Simulation summary

MgHF [Ima2]
functional: HSE06
ΔE vs. Pmn21 order: 1.133 meV atom⁻¹

SnSSe [Pm]
functional: MACE-MPA-0+D3(BJ) (machine-learned potential)
ΔE vs. Pmn21 order: 6.586 meV atom⁻¹

ordered ZnS0.25Se0.75 [Pmc21]
functional: PBEsol
ΔE vs. Pmn21 order: 0.792 meV atom⁻¹

Mg2TiSiN4 [Pm]
functional: N12-SX
remark: doubtful: it includes the strain energy of another functional's geometry
ΔE vs. Pmn21 order: 28.16 meV atom⁻¹